First-principles data

formula; symmetry; system; theory; remark; highest optical phonon frequency at Γ [cm^-1]
AlGa2SbAs2; #156; -; MACE-MPA-0 (machine-learned potential); without LO-TO splitting; 338
SnCdO2; #99; pressure: 2 GPa; rev-vdW-DF2; without LO-TO splitting; 466